First-principles data

| Crystal | Symmetry | Case | Theory | Remark | Result | measured |
|---|---|---|---|---|---|---|
| Pt3Ni5Ge3Si5 | Pm | - | SevenNet-l3i5 (machine-learned potential) | - | minimum optical phonon frequency ω_min at the Γ point (imaginary modes negative) 47.24 cm⁻¹ | - |
| B2NP | Cmm2 | - | PBE+D3 | doubtful: it includes the strain energy of another functional's geometry | E_form -0.3 eV atom⁻¹ | - |
| face-centered cubic Rh | - | - | DFT-PBE | - | bulk elastic modulus 254 GPa | bulk modulus = 270 GPa (fcc) |
| CuAgCo | P3m1 | - | DFT-PBEsol | - | D(E) averaged from about 0.4 eV below to about 0.4 eV above E_F 0.841 states/eV per atom; maximum spin magnetic moment on a single atom 1.739 μ_B | - |
| cubic perovskite CsCdF3 | Pm-3m | +3.6% uniaxial strain along [001] | DFT-r2SCAN | doubtful | directionally averaged hole effective mass (harmonic mean) 1.046 m₀ | - |
| LiRbF2 | C2/c | uniaxial [100] strain of +2.4% | HSE06@PBE | - | theoretical band gap E_g 8.6 eV | - |
| Ta2SrBaO6 | Amm2 | - | PW91 | doubtful | DOS at E_F 0.256 states/eV per atom | - |
| ABW-type AlCsSiO4 | - | - | SevenNet-l3i5 (machine-learned potential) | - | E_form -2.8 eV atom⁻¹ | - |